{"formula": "InGaZnO4 quenched into the amorphous state at 3 K ps⁻¹", "case": "O atom (bonded to 2 In, 1 Ga and 1 Zn; to 1 In, 1 Ga and 1 Zn without the defect; 2.89 Å from the defect) at an O vacancy holding two H (charge 0; as two H on metals; the missing O was bonded to 1 In, 1 Ga and 1 Zn; nearest metals Zn at 2.1 Å, In at 2.1 Å, Zn at 2.7 Å, Ga at 3.0 Å and Ga at 3.1 Å)", "xc": "r2SCAN", "remark": "such values missed their lab check; a learned potential made the glass", "nuclear quadrupole coupling constant C_Q of ¹⁷O [MHz]": -2.31, "asymmetry parameter of the nuclear quadrupole interaction": 0.51}
{"formula": "alpha-quartz silica", "sg": "P3221, no. 154", "case": "complex formed by copper in an interstitial position and substitutional carbon on the oxygen site, charge 0, spin 1/2, about C1 symmetry, nucleus: O with 2 Si at 1.60 to 1.65 Å, 2.79 Å from the atom with the most spin", "xc": "PBEsol on HSE06 geometries", "isotropic hyperfine parameter a for ¹⁷O [MHz]": -8.00, "anisotropic ¹⁷O hyperfine coupling constant b (A∥ = a + 2b) [MHz]": -2.23, "¹⁷O quadrupolar coupling constant CQ [MHz]": -5.03, "net unpaired spin inside the atomic Voronoi polyhedron [electrons]": 0.013}